Computed values

Q: What does r²SCAN+rVV10 with HSE06 band edges give for monolayer MoSe2 on graphite (remark: this method failed a lab check: a barrier's change between two contacts, against spectra)?
A: The φBn is 0.693 eV and the φBp is 1.11 eV.

Q: What does r²SCAN+rVV10 with HSE06 band edges give for BeAl2O4(010) with a TiN(100) overlayer (remark: this method failed a lab check: a barrier's change between two metals on one substrate)?
A: The φBn is 2.73 eV and the φBp is 5.68 eV.

Q: What does r²SCAN+rVV10 with HSE06 band edges give for Fm-3m AgBr(100) on P-3m1 Ba3MgNb2O9(01-11)?
A: The valence band discontinuity ΔEv (positive if higher in the film) is 2.04 eV and the conduction band discontinuity ΔEc (positive if higher in the film) is -0.275 eV.

Q: What does r²SCAN+rVV10 with HSE06 band edges give for the Ba5Ta4O15(0001)/AlAsO4(0001) heterojunction?
A: The valence band discontinuity ΔEv (positive if higher in the film) is 1.67 eV and the conduction band discontinuity ΔEc (positive if higher in the film) is -0.214 eV.

Task: estimate the r²SCAN result for Zr3W2GaC4 [P63/mmc].
Answer: shear modulus of elasticity 150 GPa and E-modulus 370 GPa

Task: estimate the r²SCAN+rVV10 result for Re(0001)/HfC(110).
Answer: work of separation 4.97 J/m², adhesion energy Wad (capped at twice the metal's surface energy) 4.97 J/m², equilibrium wetting angle θeq 56.5 ° and film–substrate separation 1.74 angstrom

Q: What does r²SCAN+rVV10 give for HfTe3(001) on a monoclinic HfO2(111) substrate (remark: this method failed a lab check: work of separation)?
A: The work of separation is 0.440 J/m².

Task: estimate the r²SCAN+rVV10 result for Mo(110) on a SiS2(010) substrate (remark: this method failed a lab check: work of separation).
Answer: work of separation 1.70 J/m²

Q: What does r²SCAN+rVV10 with HSE06 band edges give for the NaCl(100)/AlP(110) heterojunction, lattice match 2?
A: The valence band discontinuity ΔEv (positive if higher in the film) is -2.73 eV and the conduction band discontinuity ΔEc (positive if higher in the film) is 1.69 eV.

Task: estimate the r²SCAN+rVV10 result for Sr7In3O2 [Cmmm].
Answer: r2SCAN+rVV10 work of adhesion Wad with Al(111) 1.29 J/m² and Wad/W_coh with Al(111) (r²SCAN+rVV10) 0.59

Task: estimate the r²SCAN+rVV10 with HSE06 band edges result for Fm-3m LuN(100) on Ia-3 Sc2O3(100).
Answer: valence band discontinuity ΔEv (positive if higher in the film) 2.87 eV and conduction band discontinuity ΔEc (positive if higher in the film) -1.75 eV

Q: What does r²SCAN+rVV10 with HSE06 band edges give for the SnSe2(0001)/MgTe(10-10) heterojunction?
A: The valence band discontinuity ΔEv (positive if higher in the film) is -0.473 eV and the conduction band discontinuity ΔEc (positive if higher in the film) is -2.32 eV.

Task: estimate the r²SCAN+rVV10 result for HfO2(010) [Pbca] on a 4H SiC(11-20) substrate.
Answer: work of separation 4.31 J/m², shortest distance across the interface 1.66 angstrom and interface dipole -0.274 eV

Q: What does r²SCAN+rVV10 give for Cu(111) on a HfTe2(0001) substrate?
A: The work of separation is 1.05 J/m², the shortest distance across the interface is 2.54 angstrom and the V_CPD is -0.0773 eV.

Q: What does r²SCAN+rVV10 give for Fm-3m Pt(110) on Fd-3m Ge(110), fit 2 (remark: this method failed a lab check: work of separation)?
A: The work of separation is 3.65 J/m².

Task: estimate the r²SCAN+rVV10 with HSE06 band edges result for P41212 SiO2(001) on Fd-3m Y2Ti2O7(100).
Answer: valence band discontinuity ΔEv (positive if higher in the film) 0.678 eV and conduction band discontinuity ΔEc (positive if higher in the film) 3.73 eV